When ZrTiO4 (space group Pmc2_1) is calculated with GGA-PBEsol, the unit-cell edge length a is 3.854 angstrom, the b is 9.362 angstrom and the unit cell dimension c is 6.125 angstrom. When In4SbAs3 (space group P-43m) is calculated with GGA-PBE, the atomic volume is 31.6 Å3/atom. We ran GGA-PBEsol on an ultrathin sheet of Zr2Te3Se and found that its mean NN distance is 2.795 angstrom, its thickness t measured between outermost atomic centres is 3.658 angstrom, its unit-cell edge length a is 7.710 angstrom, its average distance between Te and its 3 nearest neighbours is 2.881 angstrom and its average distance between Se and its 3 nearest neighbours is 2.677 angstrom. We ran r²SCAN+D3(BJ) on the (11-20) surface plane of Sr2N (space group R-3m) (9.5 Å thick layer) and found that its surface energy σ is 0.78 J/m2. When the (010) surface plane of InGaAl2N4 (space group Cm) (8.1 Å thick layer) is calculated with GGA-PBEsol, the CBM depth below vacuum is 4.09 eV. When the (100) surface plane of NaBiS2 (space group Fdd2) (9.9 Å thick layer) is calculated with GGA-PBEsol, the mean NN distance is 2.683 angstrom, the vertical distance between the film's topmost and bottommost nuclei is 7.960 angstrom and the shortest interatomic distance is 2.616 angstrom. When grattarolaite (Fe3PO7) is calculated with GGA-PBE (remark: not the ground state; doubtful), the theoretical widest DOS gap near the Fermi level EF is 0.311 eV and the theoretical ε(lowest unoccupied) − ε(highest occupied) is 0.311 eV. We ran PW91 on HfTi2ZrO8 (space group P422) (remark: doubtful: it includes the strain energy of another functional's geometry) and found that its mixing enthalpy with respect to P-42m Hf3ZrO8 and P-42m Ti3ZrO8 is -39.77 meV per atom. When an ultrathin sheet of Ge4H is calculated with WC, the CBM depth below vacuum is 3.90 eV. As measured, the (110) surface of GaAs (F-43m) has an electron affinity of 4.07 eV (single crystal, (110) face, photoelectric threshold minus gap). We ran PBE+D3(BJ) on the (110) surface plane of cubic GaAs (10.2 Å thick layer) and found that its CBM depth below vacuum is 4.07 eV. We ran GGA-PBE on a slab cut parallel to the (001) plane of NiB (thickness of about 9 Å, with substitution of the outermost B by Al) and found that its DOS near EF (about ±0.2 eV) is 0.438 states/eV per atom. We ran r²SCAN on palladium incorporated on the lithium sublattice (PdLi) in L12 Au3Li (25% Pd-doped) and found that its DOS near EF (about ±0.4 eV) is 0.277 states/eV per atom. When AlCdZr2Ni4In2 (space group Amm2) is calculated with GGA-PBEsol, the average distance between Al and its 6 nearest neighbours is 2.542 angstrom. Experimentally, bulk In2O3 (Ia-3) has a band gap of 2.6 eV. When the (0001) surface plane of corundum-type In2O3 (space group R-3c) (7.2 Å thick layer) is calculated with HSE, the theoretical smallest direct gap is 3.065 eV. We ran MACE-MPA-0+D3(BJ) (machine-learned potential) on indium incorporated on the zinc sublattice (InZn) (site 2 of 2) in MgZn2O3 (space group R3) (site fraction 1/8) and found that its substitution energy is 0.90 eV. When an ultrathin sheet of In2SeS (space group P3m1) (2-layer) is calculated with PBE+D3(BJ) (remark: doubtful), the CBM depth below vacuum is 4.85 eV.